Computed values

With HSE06, we obtain for ZnSiSb2 (space group No. 122) (under biaxial strain of +1% in the (100) plane, other dimensions fixed) a computed band gap of 1.14 eV.

With TASK, we obtain for Cs2SeCl4Br2 (space group I4/mmm) a computed band gap of 2.81 eV.

Calculations on InGa3Al2As6 (space group No. 8) with PBEsol+D3 yield a computed band gap of 0.56 eV.

With HSE06, we obtain for RbCsAuBi (space group No. 40) a computed band gap of 1.27 eV.

Calculations on LiRbS (space group No. 131) with GW (G0W0 from HSE06) yield a computed band gap of 3.34 eV.

With HSE06, we obtain for SrMgAg2In2 (space group P-3m1) (+4.5% shear strain between [1-100] and [0001]) a computed band gap of 0.00 eV.

With AM05, we obtain for Au4In7Pd (space group P-43m) a computed band gap of 0.00 eV.

Calculations on La6BiO12 (space group R-3) with HISS yield a computed band gap of 0.00 eV.

Calculations on Cs3RbS2 (space group No. 115) (1 GPa) with PBE0-1/3 yield a computed band gap of 4.15 eV.

Calculations on BaMgSe2 (space group P4/mmm) with N12-SX yield a computed band gap of 1.16 eV.

With PBEsol+D3, we obtain for BCl3 (space group No. 176) a computed band gap of 4.06 eV.

With HSE06, we obtain for Sb2CrO2Te3 (space group No. 139) a computed band gap of 0.00 eV.